Calculated properties

Within optB86b-vdW, a neutral Br vacancy (site 2 of 2) in CsNaPb2Br6 (R3) (30-atom cell) is found to have a total spin moment per cell of 1 μ_B and a max. atomic spin moment ms of 0.420 μ_B. Cu substituting for Nb in Ca2Nb2O7 (Fd-3m) (1 in 8) was studied in r²SCAN (remark: doubtful: the moment doesn't fit the electron count, so bands are partly filled on this k-mesh), where its total spin moment per cell equals 0.667 μ_B and its max. atomic spin moment ms equals 0.231 μ_B.